Calculated properties

| Compound | Symmetry | Method | Harmonic mean of the directional hole effective masses [mₑ] |
|---|---|---|---|
| InGaO3 | R-3 | LDA | 1.708 |